First-principles data

[DFT-PBEsol] Li3Ba2NbN4 (C2/c, #15), neutral vacancy on the Nb sublattice (V_Nb), 60 atoms/cell (remark: doubtful: a label or description may not fit the structure that was computed): net spin magnetic moment per cell = 5 μB, highest spin moment of any atom = 0.856 μB
[AM05] Rh7Ni (Fm-3m, #225), neutral vacancy on the Rh sublattice (V_Rh) (next to 2 Ni and 10 Rh), 32 atoms/cell (remark: doubtful): net spin magnetic moment per cell = 6.439 μB
[DFT (r2SCAN)] yttrium orthoaluminate (Pnma, #62), Sn on the Al site (Sn_Al), on 1 of 8 sublattice sites: net spin magnetic moment per cell = 1 μB, highest spin moment of any atom = 0.242 μB
[r2SCAN+D4] Sr3AlO4F (I4/mcm), Cd substituting for Al, 1 in 4: net spin magnetic moment per cell = 1 μB, highest spin moment of any atom = 0.196 μB
[vdW-DF2] Na2B2Se7 (P-1, #2), neutral vacancy on the B sublattice (V_B), 44 atoms/cell: net spin magnetic moment per cell = 1.006 μB, highest spin moment of any atom = 0.291 μB
[PBEsol+D3(BJ)] Ga3AlN3P (R3m, #160), O on the N site (O_N), on 1 of 12 sublattice sites (remark: doubtful): net spin magnetic moment per cell = 0.005 μB, highest spin moment of any atom = 0.001 μB
[DFT-PBEsol] Ga3NAs2 (Pmm2, #25), neutral vacancy on the As sublattice (V_As) (site 1 of 3), 24 atoms/cell (remark: doubtful): net spin magnetic moment per cell = 0.453 μB, highest spin moment of any atom = 0.031 μB
[DFT (LDA)] ZrAuIn (F-43m, #216), Cd on the In site (Cd_In), on 1 of 8 sublattice sites (remark: doubtful): net spin magnetic moment per cell = 0.000 μB, highest spin moment of any atom = 0.000 μB
[MS0] BeGaAlSe4 (I-4), neutral Al vacancy, 56-atom cell: net spin magnetic moment per cell = 2.999 μB, highest spin moment of any atom = 0.382 μB
[DFT-PBEsol] MgAg2MnO4 (P2/m), neutral Mn vacancy, 32-atom cell: net spin magnetic moment per cell = 4.999 μB, highest spin moment of any atom = 2.571 μB
[r2SCAN+rVV10] iron trigallide (P4_2/mnm, #136), Ta on the Fe site (Ta_Fe), on 1 of 8 sublattice sites (remark: doubtful): net spin magnetic moment per cell = 1 μB, highest spin moment of any atom = 1.257 μB
[DFT-PBEsol] BeCdO2 (I-42d, #122), N on the O site (N_O), 12.5% N substitution: net spin magnetic moment per cell = 1 μB, highest spin moment of any atom = 0.464 μB
[r2SCAN+rVV10] zinc blende Si0.5Ge0.5 (F-43m, #216), Li on the Si site (Li_Si), on 1 of 27 sublattice sites (remark: doubtful: the moment doesn't fit the electron count, so bands are partly filled on this k-mesh): net spin magnetic moment per cell = 1.25 μB, highest spin moment of any atom = 0.100 μB
[DFT-PBEsol] silica (C2/c, #15), Re on the Si site (Re_Si) (site 1 of 2), on 1 of 18 sublattice sites: net spin magnetic moment per cell = 1 μB, highest spin moment of any atom = 0.480 μB
[DFT (r2SCAN)] ZrGe2O6 (C2/c, #15), La on the Zr site (La_Zr), on 1 of 4 sublattice sites: net spin magnetic moment per cell = 1 μB, highest spin moment of any atom = 0.263 μB
[vdW-DF2] trirutile MgBi2O6, Sc on the Bi site (Sc_Bi), on 1 of 8 sublattice sites (remark: doubtful: the moment doesn't fit the electron count, so bands are partly filled on this k-mesh): net spin magnetic moment per cell = 0.889 μB, highest spin moment of any atom = 0.268 μB